DFT results

Task: estimate the rev-vdW-DF2 result for CsAgCl$_4$ (C2/c).
Answer: calculated energy gap 1.04 eV

Q: What does Boltzmann equation in the hybrid HSE06, with S's mass set to 79 give for stannite CuZn2InS4 (I-42m) (temperature: 300, mass of: S, mass: 79.0)?
A: The average κ$_L$ at 300 K (HSE06 BTE, one element's mass modified) is 9.06 W/mK, the κ$_L$ along the highest-κ$_L$ direction with one element's mass modified (BTE, HSE06, 300 K) is 9.09 W/mK, the lowest directional κ$_L$ at 300 K from the HSE06 phonon Boltzmann transport equation with one element's mass modified is 9.01 W/mK, the κ$_L$,max/κ$_L$,min at 300 K (HSE06 phonon BTE, mass of one element altered) is 1.01, the average isotopically pure lattice thermal conductivity at 300 K (BTE, HSE06, atomic mass of one element changed) is 9.14 W/mK and the mean relative phonon linewidth at 300 K (BTE, HSE06, one element's mass changed) is 1.55 %.

Task: estimate the r2SCAN+rVV10 result for the (101) face of CaHgSn$_2$P$_4$ (I$\bar{4}$).
Answer: specific surface energy 0.65 J/m²

Q: What does r2SCAN meta-GGA give for Sc3MgIn (Cmcm)?
A: The ρ is 3.95 g/cm3, the decomposition energy (negative if stable) is 19 meV per atom, the cohesive energy (E$_{coh}$) is 3.53 eV/atom and the electronic DOS g(E$_F$) is 0.66 per eV per atom.

Task: estimate the r2SCAN meta-GGA result for Y3Cu2Ge4 (C2/m).
Answer: formation energy -0.77 eV/atom

Task: estimate the r2SCAN meta-GGA result for Ti$_3$Sb (Pm$\bar{3}$n).
Answer: bulk modulus B 120 GPa

Task: estimate the r2SCAN meta-GGA result for Y3ZrO (Pm-3m).
Answer: modulus of rigidity 40 GPa and Young's modulus 102 GPa

Q: What does r2SCAN meta-GGA give for BaSr4O5 (C2/m)?
A: The modulus of rigidity is 53 GPa and the Young's modulus is 133 GPa.